Calculated properties

According to binary-encounter-Bethe (BEB) theory on G0W0 levels//ωB97X-D3(BJ), gaseous Si(SiH3)Cl2 (name: dichloro(silyl)silicon) (remark: not checked against measurements) has an electron energy at the peak of the ionisation cross section of 62 eV. According to HSE06, a C vacancy with added H near the interface of nitrided SiO2 on the polar faces of 4H-SiC (3.8 Å into the 4H-SiC from interface 1, the Si face, (0001), of 4H-SiC against nitrided SiO2) (remark: one site in one model; this method missed its lab check) has a Fermi level above the 4H-SiC VBM at which charge states +3 and +1 have equal formation energy of 0.70 eV and a Fermi level above the 4H-SiC VBM at which charge states +1 and 0 have equal formation energy of 1.89 eV. At the rev-vdW-DF2 level, the reaction CHCHCHCHCHCH* + O* → CHCHCHCCHCH* + OH* on Rh(100) (remark: this method missed its lab check) shows an activation barrier with respect to the separately adsorbed reactants of 1.57 eV. At the r2SCAN level, an O atom (bonded to 3 In and 1 Ga at 1.95 to 2.36 Å) in amorphous In-Ga mixed oxide with a molar In-to-Ga ratio of 2:1 (quenched structure 7, no defects) (remark: such values missed their lab check; a learned potential made the glass) shows a nuclear quadrupole coupling constant C_Q of ¹⁷O of 2.17 MHz and a quadrupolar asymmetry of 0.18. At the r²SCAN+rVV10 level, antipolar orthorhombic (Pbca) Hf0.5Zr0.5O2 with Ba on 6.25% of the cation sites and W on 6.25% of the cation sites (stress-free, one quasi-random Hf14Zr14Ba2W2O64 cell) shows an average Bader charge per Ba atom of 1.54 e, an average Bader charge per Hf atom of 2.72 e, an average Bader charge per Zr atom of 2.68 e, an average Bader charge per W atom of 3.13 e and an average Bader charge per O atom of -1.33 e. According to DD-PBE0 on HSE06 geometries, Ge on Zr's site next to Ti on Zr's site in monoclinic ZrO2 in P21/c (charge +1, spin 1/2, about C1 symmetry, nucleus: O with 1 Ti at 1.91 Å and 2 Zr at 2.11 to 2.14 Å, 2.57 Å from the atom with the most spin) (remark: a lower, rearranged state exists) has a Fermi contact hyperfine coupling a_iso of ¹⁷O of -4.20 MHz, an axial component of the ¹⁷O hyperfine tensor, (A∥ − A_iso)/2 of -3.37 MHz, a ¹⁷O quadrupolar coupling constant CQ of -1.59 MHz and an atomic spin population (Voronoi partitioning) of 0.017 electrons. According to rev-vdW-DF2, CH on the Al/Co-terminated (110) surface of CoAl at an initial AlCl coverage of 4.4 nm⁻² (A = 0.91 nm²) (remark: this method missed its lab check on clean surfaces) has an E_f (vs. CH₄(g), H₂(g)) of 0.93 eV and an adsorption energy penalty vs. the clean surface (positive = weaker binding) of 0.05 eV. At the r²SCAN+rVV10 level, a gain peak (mostly the antisymmetric deformation of CH3 bonded to C) in the infrared difference spectrum (after less before, reacting groups only, field normal to the surface, 20 cm-1 line width) of the step O-SiMe3* + ZnEt2 → O-ZnEt* + SiMe3Et (earlier: SiMe3(NMe2) binds at O-H and loses NMe2 as HNMe2) on (101) surface of α-cristobalite SiO₂ with 4.9 Q³ silanols/nm² (simulation cell of 1.6 nm²) (remark: not checked against measurements; the product may have lower forms) shows a gain in integrated IR intensity per cell, taken as that of one line of matching height of 1.9 km/mol. According to ωB97M-V//ωB97X-D3(BJ), the gas-phase dissociative electron attachment e⁻ + ZrCl4(NCMe) → ZrCl3(NCMe)⁻ + Cl (NCMe: acetonitrile) (remark: not checked against measurements) has a thermodynamic threshold (T = 0 K) of 1.72 eV. According to PBEsol on rescaled r²SCAN geometries, I trapped at a vacancy of Ti in TiSi in Pnma (I next to 6 Si and 4 Ti, host Si displaced off the lattice sites, including the vacancy's formation, I taken from HI with release of H2, removed Ti referred to the pure element) (remark: not checked against measurements) has an energy of solution ΔE_sol (ZPE not included) of 5.53 eV and a solution energy including r2SCAN zero-point energy of 5.55 eV. According to r²SCAN on HSE06 geometries, the Li interstitial next to a Mn dopant on a Ga site (Liᵢ–Mn_{Ga}) in wurtzite GaN (0 charge state, S = 5/2, symmetry close to Cs) has a total net spin on gallium atoms of 0.13 electrons, a total net spin on lithium atoms of 0.04 electrons, a total net spin on manganese atoms of 4.44 electrons and a total net spin on nitrogen atoms of 0.40 electrons. According to ωB97M-V/SMD//B3LYP-D4 with no outer waters, the aqueous conversion of [Hf(C3H2O4)2(OH)(H2O)2]⁻ (pentagonal bipyramidal, singlet, ligand bound by 4 carboxyl O) to [Hf(C3H2O4)2(OH)(H2O)]⁻ (octahedral, singlet, ligand bound by 4 carboxyl O) (balanced by liquid water; ligand, in any protonation state: malonate) (remark: not checked against measurements) has a standard ΔG at 25 °C of -0.8 kJ mol⁻¹.